First-principles data

Q: What does r2SCAN meta-GGA give for Co8Mn3Si5 (Pm-3m, cubic)?
A: The lowest bulk plasmon energy is 21.43 eV.